Simulation summary

When tetragonal Pd2AlCu (space group No. 123) (superlattice with 1/1 periodicity) is calculated with rev-vdW-DF2, the cell volume per atom is 13.7 Å³/atom. When TaCo (space group Pm-3m) is calculated with EAM (force field) (remark: not the ground state), the cell volume per atom is 14.1 Å³/atom. We ran GGA-PBEsol on orthorhombic Ca2Al2Ga2SnGe (space group No. 65) (superlattice with 1/1 periodicity) and found that its cell volume per atom is 20.5 Å³/atom. We ran GFN1-xTB (tight binding) on orthorhombic ordered In0.5Ga0.5P (space group No. 65) (superlattice with 1/1 periodicity) and found that its cell volume per atom is 25.4 Å³/atom. When orthorhombic Ba2Ag4Zn2SiGe (space group No. 31) (superlattice with 2/2 periodicity) is calculated with r²SCAN, the cell volume per atom is 22.9 Å³/atom. When Pt4CoNi (space group P4/nmm) (2 + 2 superlattice) is calculated with r²SCAN, the cell volume per atom is 13.9 Å³/atom. When orthorhombic magnesium metastannate (space group No. 63) is calculated with rigid-ion Morse (force field), the cell volume per atom is 11.0 Å³/atom. We ran GGA-PBEsol on monoclinic K2InGaS4 (space group No. 5) (superlattice with 1/1 periodicity) and found that its cell volume per atom is 32.2 Å³/atom. We ran GGA-PBEsol on trigonal Sc3Bi2Te (space group No. 164) and found that its cell volume per atom is 25.6 Å³/atom. When tetragonal YGe2 (space group No. 141) is calculated with r2SCAN+SOC, the cell volume per atom is 21.6 Å³/atom. When rhombohedral Zr2Mn2Zn6CuHg (space group No. 160) (superlattice with 2/2 periodicity) is calculated with SevenNet-l3i5 (machine-learned potential), the cell volume per atom is 16.2 Å³/atom. We ran GGA-PBEsol on tetragonal Ti2Rh (space group No. 139) and found that its cell volume per atom is 14.8 Å³/atom.